At the r2SCAN level, NaBiHgF6 [P3] shows a density of 7.74 g/cm³, an energy above competing phases of -17 meV/atom and a cohesive energy of 3.40 eV/atom. According to r2SCAN+rVV10, KBa2Au2Bi [P-3m1] has a density of 7.66 g/cm³, an energy above competing phases of 88 meV/atom, a cohesive energy of 3.36 eV/atom and a states at Fermi level of 0.03 per eV per atom.